Calculated properties

Compound	Space group	Functional	Remark	Average Fermi velocity [10⁵ m/s]
HfIn2Zn	P4/mmm	rMS-RPBEl	doubtful	7.325